Simulation summary

[LDA] NaIn₂Br₃ in C2/m, #12, C2 ordering, 50% unlike pairs (remark: doubtful: it includes the strain energy of another functional's geometry): formation energy from the elements = -1.1 eV/atom
[LDA] Ar in Fm-3m, at 4 GPa: B_0 = 29 GPa [experiment: Ar (solid, Fm-3m) at ambient pressure: bulk modulus 2.7 GPa (temperature above 0 K)]
[PET-OMAD-S (machine-learned potential)] ZnGa₄As₄S in R3m, #160 (remark: without LO-TO splitting): maximum zone-center phonon frequency (no LO-TO splitting) = 335 cm-1
[mBEEF] Ru2PtNiAl4 in P4mm: average volume per atom = 13 Å³ per atom
[HSE06@PBE] MgZnMo2O8 in P2: calculated E_gap = 4.2 eV
[GGA-PBEsol] Li₂Ba₇Cd₂P₁₂O₄₀ in P1̄, #2: formation energy from the elements = -2.6 eV/atom
[HSE] LaAu₄Ag in F4̄3m, #216 (remark: without LO-TO splitting): maximum zone-center phonon frequency (no LO-TO splitting) = 201 cm-1
[GGA-PBEsol] SrBi₂SnO₆ in R3, #146, ε_biax = -0.8% in the (101̄0) plane (remark: doubtful: the cells may differ in a second way, such as a distortion that only some of them made, so their differences needn't come from the stated change): calculated E_gap = 2.8 eV
[PBE0] Mg2CuScS4 in I-42m: calculated smallest valence-to-conduction band gap at the same k-point = 4.156 eV
[GGA-PBEsol] TiPdGe in P-6m2: mean density of states in a window of roughly ±0.2 eV centred on E_F = 0.584 states/eV per atom, Hill shear modulus = 65.53 GPa, isotropic Young's modulus in the Voigt–Reuss–Hill (VRH) scheme = 173.5 GPa, second-order elastic constant C11 = 291.4 GPa, second-order elastic constant C12 = 169.5 GPa, second-order elastic constant C13 = 92.66 GPa
[r2SCAN+D3(BJ)] C₄H₄Cl₂HgN₂O in P2₁/c, #14, at p = 3 GPa (remark: doubtful): orientationally averaged effective hole mass (harmonic average) = 6.000 m_0
[r²SCAN] Sc₂TiInO₆ in R3, #146, at p = 6 GPa: mean density of states in a window of roughly ±0.2 eV centred on E_F = 0.345 states/eV per atom, DOS spin polarization near E_F = 100 %, highest spin magnetic moment among all atomic sites = 0.777 μ_B
[SevenNet-0+D3(BJ) (machine-learned potential)] NaAlSe₂ in P3̄m1, #164: lowest Γ-point phonon frequency excluding acoustic modes (imaginary reported as negative) = 118.7 cm-1
[OFR2] In₃AlP₄ in R3̄m, #166, -3% axial strain in the [0001] direction: mean density of states in a window of roughly ±0.2 eV centred on E_F = 0.466 states/eV per atom
[N12-SX] CaBi₂S₄ in R3̄m, #166: calculated smallest valence-to-conduction band gap at the same k-point = 2.033 eV
[SevenNet-0 (machine-learned potential)] Sn₂LaTaO₆ in R3̄, #148: lowest Γ-point phonon frequency excluding acoustic modes (imaginary reported as negative) = -53.85 cm-1